{"compound": "aqueous GeH(GeH₃)₂–H + F⁻ reaction (Ge–H scission, cluster model of germanium)", "system": "direct mechanism with no adduct intermediate, 3 additional explicit waters, etchant concentration 1 mol/L", "method": "B3LYP-D4/C-PCM", "remark": "this method missed its lab check; ωB97M-V's barriers for Ge and SiGe are far above those from measured etch rates", "free-energy increase ΔG at 25 °C between the two states identified by ωB97M-V as setting the barrier [kJ/mol]": 172.1}
{"compound": "Ge-Ge bond-breaking attack of HF₂⁻(aq) on the GeH(GeH₃)(OH)-GeH₃ cluster model of germanium", "system": "direct mechanism with no adduct intermediate, 3 additional explicit waters, etchant concentration 1 mol/L", "method": "B3LYP-D4/C-PCM", "remark": "this method missed its lab check; ωB97M-V's barriers for Ge and SiGe are far above those from measured etch rates", "free-energy increase ΔG at 25 °C between the two states identified by ωB97M-V as setting the barrier [kJ/mol]": 131.2}
{"compound": "aqueous-phase scission of the germanium–silicon bond in Ge(GeH₃)(SiH₃)(OH)-SiH₃ (a molecular model for SiGe) by the OH⁻ ion", "system": "associative attack at 1 molar etchant, with 3 more water molecules included explicitly", "method": "B3LYP-D4/C-PCM", "remark": "this method missed its lab check; ωB97M-V's barriers for Ge and SiGe are far above those from measured etch rates", "free-energy increase ΔG at 25 °C between the two states identified by ωB97M-V as setting the barrier [kJ/mol]": 94.8}
{"compound": "aqueous-phase scission of the silicon–germanium bond in Si(GeH₃)₃-GeH₃ (a molecular model for SiGe) by the OH⁻ ion", "system": "associative attack at 1 molar etchant, with 3 more water molecules included explicitly", "method": "B3LYP-D4/C-PCM", "remark": "this method missed its lab check; ωB97M-V's barriers for Ge and SiGe are far above those from measured etch rates", "free-energy increase ΔG at 25 °C between the two states identified by ωB97M-V as setting the barrier [kJ/mol]": 70.3}
{"compound": "aqueous cleavage of the B-O bond of B(OH)2-OSi(OH)3 (a cluster model of borosilicate glass) by water (helped by ethylenediamine)", "system": "associative attack at 1 molar etchant, with 3 more water molecules included explicitly", "method": "B3LYP-D4/C-PCM", "remark": "this method missed its lab check", "free-energy increase ΔG at 25 °C between the two states identified by ωB97M-V as setting the barrier [kJ/mol]": 41.8}
{"compound": "breaking of the Si-Si bond by HF in aqueous solution (SiGe modeled as the cluster SiH₂(OH)-Si(SiH₃)₂GeH₃)", "system": "associative attack at 1 molar etchant, with 3 more water molecules included explicitly", "method": "B3LYP-D4/C-PCM", "remark": "this method missed its lab check", "free-energy increase ΔG at 25 °C between the two states identified by ωB97M-V as setting the barrier [kJ/mol]": 67.4}
{"compound": "aqueous-phase hydrolysis of the Sn-O linkage by water in the Sn(OH)₃-OSn(OH)₃ cluster representing SnO₂", "system": "microsolvated by 4 additional waters, hydrolysis in pure water", "method": "B3LYP-D4/C-PCM", "remark": "this method missed its lab check; the metal has fewer neighbors than in many solids, so may react far more easily than its film; the metal may hold too few waters; ωB97M-V's barriers on metals are below measured ones; forms with a further bridge, which can be much lower, were left out", "free-energy increase ΔG at 25 °C between the two states identified by ωB97M-V as setting the barrier [kJ/mol]": 43.5}
{"compound": "aqueous cleavage of the Si-Cl bond of Si(OSiH3)2(OH)-Cl (a cluster model of SiO2 with leftover Cl) by HF", "system": "associative attack at 1 molar etchant, with 3 more water molecules included explicitly", "method": "B3LYP-D4/C-PCM", "remark": "this method missed its lab check", "free-energy increase ΔG at 25 °C between the two states identified by ωB97M-V as setting the barrier [kJ/mol]": 54.8}
{"compound": "the aqueous oxidation of the Si-H bond of SiH(SiH3)2-H (a cluster model of silicon) by Cl2", "system": "3 further explicit waters, etchant at 1 mol/L, one-step oxidation", "method": "B3LYP-D4/C-PCM", "remark": "this method missed its lab check", "free-energy increase ΔG at 25 °C between the two states identified by ωB97M-V as setting the barrier [kJ/mol]": 50.0}
{"compound": "aqueous cleavage of the B-O bond of B(OH)2-OSi(OH)3 (a cluster model of borosilicate glass) by NH2OH (by its O)", "system": "associative attack at 1 molar etchant, with 3 more water molecules included explicitly", "method": "B3LYP-D4/C-PCM", "remark": "this method missed its lab check", "free-energy increase ΔG at 25 °C between the two states identified by ωB97M-V as setting the barrier [kJ/mol]": 45.1}
{"compound": "the aqueous cleavage of the Ge-O bond of Ge(OH)2F-OSiH3 (a cluster model of SiGe's oxide) by H3PO4", "system": "3 further explicit waters, etchant at 1 mol/L, associative path", "method": "B3LYP-D4/C-PCM", "remark": "this method missed its lab check", "free-energy increase ΔG at 25 °C between the two states identified by ωB97M-V as setting the barrier [kJ/mol]": 34.0}
{"compound": "aqueous cleavage of the Si-C bond of Si(OH)3-CH=CH2 (a cluster model of a low-k film, as made or after a plasma) by HF", "system": "associative attack at 1 molar etchant, with 3 more water molecules included explicitly", "method": "B3LYP-D4/C-PCM", "remark": "this method missed its lab check", "free-energy increase ΔG at 25 °C between the two states identified by ωB97M-V as setting the barrier [kJ/mol]": 149.4}
{"compound": "the aqueous cleavage of the Si-O bond of Si(OSi(OH)3)F2-OSi(OH)3 (a cluster model of SiO2) by HF", "system": "3 further explicit waters, etchant at 1 mol/L, associative path", "method": "B3LYP-D4/C-PCM", "remark": "this method missed its lab check", "free-energy increase ΔG at 25 °C between the two states identified by ωB97M-V as setting the barrier [kJ/mol]": 26.6}
{"compound": "the aqueous cleavage of the In-O bond of In(OH)2(H2O)-OSn(OH)3 (a cluster model of an oxide of In, Ga, Zn or Sn, such as IGZO or ITO) by HF2⁻", "system": "3 further explicit waters, etchant at 1 mol/L, a path on which the metal first binds the new group", "method": "B3LYP-D4/C-PCM", "remark": "this method missed its lab check; rough, as its top isn't a saddle; the metal has fewer neighbors than in many solids, so may react far more easily than its film; the metal may hold too few waters; ωB97M-V's barriers on metals are below measured ones; forms with a further bridge, which can be much lower, were left out", "free-energy increase ΔG at 25 °C between the two states identified by ωB97M-V as setting the barrier [kJ/mol]": 26.1}
{"compound": "aqueous-phase scission of the silicon–nitrogen bond in Si(OH)₃-NHSi(CH₃)₃ (a molecular model for SiCN) by the OH⁻ ion", "system": "associative attack at 1 molar etchant, with 3 more water molecules included explicitly", "method": "B3LYP-D4/C-PCM", "remark": "this method missed its lab check; ωB97M-V's Si-N barriers are far below those from measured etch rates", "free-energy increase ΔG at 25 °C between the two states identified by ωB97M-V as setting the barrier [kJ/mol]": 75.9}
{"compound": "aqueous-phase scission of the silicon–oxygen bond in Si(OSiH₃)F₂-OSiH₃ (a molecular model for SiO₂) by the NH₂O⁻ ion", "system": "associative attack at 1 molar etchant, with 3 more water molecules included explicitly", "method": "B3LYP-D4/C-PCM", "remark": "this method missed its lab check", "free-energy increase ΔG at 25 °C between the two states identified by ωB97M-V as setting the barrier [kJ/mol]": 75.0}
{"compound": "Si-H bond breaking in SiHF₂-H (etch species: HF₂⁻, solvent: water)", "system": "associative attack at 1 molar etchant, with 3 more water molecules included explicitly", "method": "B3LYP-D4/C-PCM", "remark": "this method missed its lab check", "free-energy increase ΔG at 25 °C between the two states identified by ωB97M-V as setting the barrier [kJ/mol]": 50.5}
{"compound": "the aqueous cleavage of the Si-N bond of Si(CH3)2(NH2)-NHSiH3 (a cluster model of SiCN) by water (helped by H3PO4)", "system": "3 further explicit waters, etchant at 1 mol/L, associative path", "method": "B3LYP-D4/C-PCM", "remark": "this method missed its lab check; ωB97M-V's Si-N barriers are far below those from measured etch rates", "free-energy increase ΔG at 25 °C between the two states identified by ωB97M-V as setting the barrier [kJ/mol]": 50.1}
{"compound": "aqueous-phase reaction of HF, aided by H₃O⁺, with the silicon nitride model compound SiF₃-N(SiH₃)₂ to break the Si–N bond", "system": "with 3 extra water molecules treated explicitly, 1 mol L⁻¹ preassembled etchant, via an associative pathway", "method": "B3LYP-D4/C-PCM", "remark": "this method missed its lab check; ωB97M-V's Si-N barriers are far below those from measured etch rates", "free-energy increase ΔG at 25 °C between the two states identified by ωB97M-V as setting the barrier [kJ/mol]": 50.6}
{"compound": "aqueous oxidation of the Si-Si bond of Si(SiH3)(NH2)(OH)-SiH3 (a cluster model of silicon with nitrogen) by H2O2", "system": "stepwise oxidative pathway, 1 M etchant, 3 added explicit waters", "method": "B3LYP-D4/C-PCM", "remark": "this method missed its lab check", "free-energy increase ΔG at 25 °C between the two states identified by ωB97M-V as setting the barrier [kJ/mol]": 60.7}
{"compound": "the aqueous cleavage of the Sn-N bond of Sn(OH)3-NHSn(OH)3 (a cluster model of the oxidised surface of a nitride of Sn) by OH⁻", "system": "3 further explicit waters, etchant at 1 mol/L, hydrolysis", "method": "B3LYP-D4/C-PCM", "remark": "this method missed its lab check; the metal has fewer neighbors than in many solids, so may react far more easily than its film; the metal may hold too few waters; ωB97M-V's barriers on metals are below measured ones; forms with a further bridge, which can be much lower, were left out", "free-energy increase ΔG at 25 °C between the two states identified by ωB97M-V as setting the barrier [kJ/mol]": 53.6}
{"compound": "H₃PO₄ attack with Si–N bond breaking at the Si(OH)₂-NH site of a Si(OH)₂NH(SiH₂NH)₃ ring cluster representing silicon nitride in aqueous medium", "system": "associative attack at 1 molar etchant, with 3 more water molecules included explicitly", "method": "B3LYP-D4/C-PCM", "remark": "this method missed its lab check; ωB97M-V's Si-N barriers are far below those from measured etch rates", "free-energy increase ΔG at 25 °C between the two states identified by ωB97M-V as setting the barrier [kJ/mol]": 32.7}
{"compound": "the aqueous cleavage of the Si-C bond of Si(OSiH3)(OH)2-CH3 (a cluster model of a low-k organosilicate) by water", "system": "3 further explicit waters, in pure water, associative path", "method": "B3LYP-D4/C-PCM", "remark": "this method missed its lab check; a lower path may exist", "free-energy increase ΔG at 25 °C between the two states identified by ωB97M-V as setting the barrier [kJ/mol]": 219.8}
{"compound": "the aqueous oxidation of the Ge-H bond of Ge(GeH3)3-H (a cluster model of germanium) by peracetic acid", "system": "3 further explicit waters, etchant at 1 mol/L, one-step oxidation", "method": "B3LYP-D4/C-PCM", "remark": "this method missed its lab check; B3LYP-D4 and ωB97M-V disagree, so the saddle may be misplaced; ωB97M-V's barriers for Ge and SiGe are far above those from measured etch rates", "free-energy increase ΔG at 25 °C between the two states identified by ωB97M-V as setting the barrier [kJ/mol]": 81.8}